First-principles data

Compound  Space group  Theory  Result
AlCuNi6  P4/mmm  r2SCAN  saturation magnetisation μ_0M_s 0.39 T; spin polarization P at the Fermi energy -50 %
NiY3Si3  C2/m  r2SCAN  saturation magnetisation μ_0M_s 0.020 T; spin polarization P at the Fermi energy -22 %
Pt9NbZr2  P4/mmm  r2SCAN  saturation magnetisation μ_0M_s 0.021 T; spin polarization P at the Fermi energy 15 %
ScCoNi2Ga4  R-3m  r2SCAN  saturation magnetisation μ_0M_s 0.14 T; spin polarization P at the Fermi energy 24 %
LiPtTeO6  P-31c  r2SCAN  saturation magnetisation μ_0M_s 0.11 T; spin polarization P at the Fermi energy -95 %
Pt12Mn3Ta  P4/mmm  r2SCAN  saturation magnetisation μ_0M_s 0.68 T; spin polarization P at the Fermi energy 16 %
Mn2TaB4  Immm  r2SCAN  saturation magnetisation μ_0M_s 0.88 T; spin polarization P at the Fermi energy -20 %
Pu3RbI8  R-3m  r2SCAN+rVV10  saturation magnetisation μ_0M_s 0.36 T; spin polarization P at the Fermi energy 100 %
Heusler AlFeNi2  -  r2SCAN  saturation magnetisation μ_0M_s 0.94 T; spin polarization P at the Fermi energy -63 %
GaCu2Ni9  P4/mmm  r2SCAN  saturation magnetisation μ_0M_s 0.41 T; spin polarization P at the Fermi energy -47 %
Bi5GaLa8  I-4  r2SCAN+rVV10  saturation magnetisation μ_0M_s 0.089 T; spin polarization P at the Fermi energy 45 %
potassium hexachlorotantalate(IV)  Fm-3m  r2SCAN+rVV10  saturation magnetisation μ_0M_s 0.050 T